Computed values

Task: estimate the r2SCAN+rVV10 result for Rb3InOS2 (#12).
Answer: ΔE$_{hull}$ 28 meV per atom, E$_{coh}$ per atom 3.41 eV/atom and volumetric mass density 3.65 g/cc